Computed values

| Crystal | Symmetry | Case | Functional | Remark | Result |
|---|---|---|---|---|---|
| gas-phase ion-pair formation e⁻ + Bi(NMe2) → Bi⁺ + NMe2⁻ + e⁻ | - | - | r2SCAN-D4//ωB97X-D3(BJ) | not checked against measurements; a ground state's spin is unsure; an atom's spin-orbit lowering may be too small | thermochemical threshold energy at 0 K 8.52 eV |
| WO3 | P21/c | Si on O's site, on the 4e site with 2 W neighbours at a mean 1.97 Å | r2SCAN | this charge state isn't settled | distance from the Si atom to its nearest neighbour, O (charge +4) 1.62 Å; displacement of the Si atom from the lattice site (charge +4) 1.53 Å |
| rock-salt MgO with 2 Be for Mg in 16 formula units | - | one quasi-random cell, (001) film at +1% biaxial strain, space group P1 | LDA | not checked against measurements | calculated band gap 4.72 eV |
| amorphous Ga2O3 | - | O atom (bonded to 3 Ga at 1.82 to 1.85 Å), defect-free, quenched sample 3 | LAK on r2SCAN geometries | such values missed their lab check; a learned potential made the glass | quadrupole coupling C_Q of ¹⁷O 5.05 MHz |
| thermal (plasma-free) ALD of Rh on Rh(111), RhH(PF3)4 + CH3CH(CH3)OH chemistry | - | doses: 10 Pa for 2 s then 100 Pa for 10 s, with 5 s purges | a mean-field microkinetic model on r2SCAN+rVV10//rev-vdW-DF2 (worse than guessing on published processes) | this model missed its lab check; the slab's lower magnetic state isn't used; unlimited, CVD-like growth from an endless supply of gas, with solid C favoured; not yet steady | net Rh growth per cycle (100 °C) 0.70 atoms/nm² |
| HfO2 in the polar orthorhombic Pca2_1 phase | - | (011)-oriented layer strained biaxially by -2%, whole-crystal polarization flip by way of the tetragonal polymorph | HSE06 on r2SCAN+rVV10 geometries | not checked against measurements | switching barrier 67.1 meV per formula unit |
| conversion of adsorbed CH3C(CH)O and adsorbed oxygen into adsorbed CH3C(C)O and adsorbed OH on Cu(111) | - | - | harmonic transition-state theory on rev-vdW-DF2 | this method missed its lab check on barriers | log10 of the forward rate constant in s⁻¹ (200 °C, per site at unit coverages) 1.4; log10 of the forward rate constant in s⁻¹ (300 °C, per site at unit coverages) 3.4; log10 of the forward rate constant in s⁻¹ (400 °C, per site at unit coverages) 4.9; log10 of the backward rate constant in s⁻¹ (300 °C, per site at unit coverages) 5.1 |
| the gas-phase reaction Ti(NHMe)4 → TiH(NHMe)3 + HN=CH2 | - | - | r2SCAN-D4//ωB97M-V | not checked against measurements; the saddle lies below the separated products | activation enthalpy at 298 K (one step) 179.7 kJ/mol |
| N at the coincidence interface of Cu(111) with Ta-terminated trigonal Ta2N(0001) | - | one solute atom per 0.72 nm², matched at 13:9 surface cells, rotated by 13.9°, Ta2N strained by -1.2% and -1.2% | PBEsol | the same calculation in r2SCAN missed its lab check; an idealized interface, with no sites tried inside the Ta2N; the conductor would break within itself first | Rice-Wang change in the work of separation per solute atom (negative if embrittling) (solute on the Cu fracture surface) 1.84 eV |
| gaseous SiFCl3 | - | name: trichlorofluorosilane | ωB97M-V//ωB97X-D3(BJ) | - | Cl 3p share of the extra electron's orbital in the relaxed anion 39 %; Si 3s share of the extra electron's orbital in the relaxed anion 31 %; Si 3p share of the extra electron's orbital in the relaxed anion 21 %; share of the extra electron's orbital in the relaxed anion that lies outside the free atoms' occupied shells 5 %; root-mean-square radius of the extra electron's orbital in the relaxed anion 2.1 Å |
| clean Ru(0001) | - | reaction Si(nBu)(OH)3 → Si(nBu)(OH)2* + OH* (Si(nBu)(OH)3 = butyltrihydroxysilane), cell footprint 1.01 nm² | r2SCAN+rVV10 | this method missed its lab check on barriers | activation barrier (from the adsorbed state) 0.29 eV; transition-state energy (relative to the separated reactants) -1.40 eV |
| wurtzite ZnO(10-10) (initially clean) at a coverage of 8.9 HBr/nm² | - | removal of one surface atom as ZnBr2(g), simulation cell with a 1.34 nm² cross-section parallel to the surface | HSE06//r2SCAN+rVV10 | not checked against measurements; a rebuilt layer, which a real surface needn't reach; an upper bound | removal energy (at the easiest site found, with any ligands taken from the surface) 1.61 eV |